Task: estimate the r²SCAN+rVV10 result for rhombohedral RbK2Au3Bi2 (R-3m).
Answer: volume per atom 30.8 A^3/atom

Task: estimate the DFT (r2SCAN) result for orthorhombic CaLa2Ru (Pnma).
Answer: volume per atom 31.9 A^3/atom

Task: estimate the r²SCAN+rVV10 result for tetragonal KH2AsO4 (I4cm).
Answer: computed bandgap energy 4.37 eV

Q: What does r²SCAN+U give for trigonal AlCrSbO6 (P312)?
A: The computed direct band gap is 0.65 eV.

Task: estimate the DFT (r2SCAN) result for BaSr(ClO4)Cl3 (Pmn21).
Answer: D_calc 3.43 g cm⁻³, decomposition energy (negative if stable) 37 meV per atom and atomization energy per atom 3.75 eV/atom

Q: What does DFT-PBE give for double perovskite Ca2CrWO6?
A: The volume per atom is 11.5 A^3/atom.

Task: estimate the DFT-PBE result for cubic LiCa2Tl (Fm-3m).
Answer: formation energy per atom -0.30 eV/atom

Task: estimate the the RPA on the volume (on PBEsol's orbitals) result for orthorhombic Zn2VN3 (Cmc2_1).
Answer: RPA atomic volume 11.75 A^3/atom